First-principles data

- ZrAgInSn (Pmmm): MS-PBEl (remark: doubtful: it includes the strain energy of another functional's geometry) ZrAgIn$_2$–ZrAgSn$_2$ mixing energy (P4/mmm endmembers as reference) -16.85 meV atom⁻¹